Computed values

Task: estimate the r2SCAN result for an I interstitial defect (I_{i}) in TiSi2 (titanium disilicide) (Cmcm) (I kicks out one Si and occupies its site, I2 partial pressure of 1 bar, neglecting compound formation) (remark: not checked against measurements; the lowest interstitial has a host atom off its site, which may take a high barrier to reach; the small cell strains the interstitial, raising its energy).
Answer: common logarithm of the equilibrium I-to-host atom ratio in solid solution at 100 °C -123.4, common logarithm of the equilibrium I-to-host atom ratio in solid solution at 400 °C -70.7 and common logarithm of the equilibrium I-to-host atom ratio in solid solution at 800 °C -46.2